Calculated properties

Q: What does PBEsol give for a neutral Mg-on-Cu antisite in SrMgCu2 [P63/mmc] (32-atom cell)?
A: The density of states within about 0.4 eV of the Fermi level is 0.481 states/eV per atom.

Task: estimate the vdW-DF2 result for ordered Ga0.7Al0.3 [No. 2] (remark: doubtful).
Answer: density of states within about 0.4 eV of the Fermi level 0.347 states/eV per atom

Task: estimate the rVV10 result for V2Pt3Se5Te5 [No. 1].
Answer: density of states within about 0.4 eV of the Fermi level 0.509 states/eV per atom, spin polarisation near the Fermi level 37.27 % and largest spin moment on one atom 1.147 μB

Task: estimate the SOGGA result for HfZrTi4N6 [No. 156].
Answer: density of states within about 0.4 eV of the Fermi level 0.396 states/eV per atom

Q: What does PBEsol give for a Pb_Si center in CaCu6Si2 [No. 123] (1 in 8)?
A: The density of states within about 0.4 eV of the Fermi level is 0.304 states/eV per atom.

Task: estimate the optB88-vdW result for a Vac_Ca^0 center in CaLaPd2As2 [No. 164] (24-atom cell).
Answer: density of states within about 0.4 eV of the Fermi level 0.529 states/eV per atom

Q: What does HSE06 give for a Vac_Sn^0 center in Y2SnC [No. 166] (28-atom cell)?
A: The density of states within about 0.4 eV of the Fermi level is 0.286 states/eV per atom.

Task: estimate the SCAN result for a Sr_i^0 center in Sr4YSe5 [No. 87] (30-atom cell).
Answer: density of states within about 0.4 eV of the Fermi level 0.325 states/eV per atom

Q: What does LDA give for IrZnIn2 [No. 194]?
A: The density of states within about 0.4 eV of the Fermi level is 0.244 states/eV per atom.

Task: estimate the PBEsol result for a N_C^0 center in Mg2Zr4CN [No. 164] (32-atom cell).
Answer: density of states within about 0.4 eV of the Fermi level 0.672 states/eV per atom

Task: estimate the HISS result for a Se_P center in BaIrP [No. 198] (1 in 8).
Answer: density of states within about 0.4 eV of the Fermi level 0.184 states/eV per atom

Q: What does HSE06 give for TaAu4 [I4/mmm]?
A: The density of states within about 0.4 eV of the Fermi level is 0.364 states/eV per atom.

Q: What does HSE06 give for a neutral Mn vacancy (next to 8 Al and 4 Mn) in Mn4GaAl3 [Pmmm] (32-atom cell)?
A: The density of states within about 0.4 eV of the Fermi level is 0.362 states/eV per atom, the spin polarisation near the Fermi level is -35.74 %, the net spin moment of the cell is 51.94 μB and the largest spin moment on one atom is 3.840 μB.

Q: What does BEEF-vdW give for a Cu_Ir^0 center (next to 8 Al, 3 Cu and 3 Ir) in IrNi2CuAl4 [No. 25] (32-atom cell)?
A: The density of states within about 0.4 eV of the Fermi level is 0.323 states/eV per atom.

Task: estimate the r²SCAN result for Ba3MgLa3Se8 [No. 166].
Answer: density of states within about 0.4 eV of the Fermi level 0.254 states/eV per atom

Task: estimate the BEEF-vdW result for a Va_Co^0 center in V6RhCo [No. 200] (32-atom cell).
Answer: density of states within about 0.4 eV of the Fermi level 1.147 states/eV per atom

Q: What does optB88-vdW give for nickel trialuminide [No. 47]?
A: The density of states within about 0.4 eV of the Fermi level is 0.410 states/eV per atom.

Task: estimate the rev-vdW-DF2 result for a neutral Mg vacancy (next to 3 Ir, 7 Mg and 4 Pd) in Mg6IrPd2 [P-3m1] (36-atom cell).
Answer: density of states within about 0.4 eV of the Fermi level 0.344 states/eV per atom

Task: estimate the HSE06 result for SrNiIn [No. 62].
Answer: density of states within about 0.4 eV of the Fermi level 0.448 states/eV per atom

Task: estimate the r²SCAN+rVV10 result for a Mn_Cr center in Zr2Cr3Si [No. 194] (1 in 18).
Answer: density of states within about 0.4 eV of the Fermi level 0.829 states/eV per atom

Task: estimate the SG4 result for VIr3 [Pm-3m].
Answer: density of states within about 0.4 eV of the Fermi level 0.673 states/eV per atom

Task: estimate the PBEsol result for Ga substituting for Al (site 2 of 3) in La2PtPd3Al4 [P-4m2] (1 in 16).
Answer: density of states within about 0.4 eV of the Fermi level 0.731 states/eV per atom

Task: estimate the HISS result for Pd substituting for Rh in LiRhGa2 [Fm-3m] (1 in 8).
Answer: density of states within about 0.4 eV of the Fermi level 0.280 states/eV per atom

Task: estimate the PBEsol result for FePt4Ni7 [No. 2].
Answer: density of states within about 0.4 eV of the Fermi level 1.251 states/eV per atom, spin polarisation near the Fermi level -42.28 % and largest spin moment on one atom 2.917 μB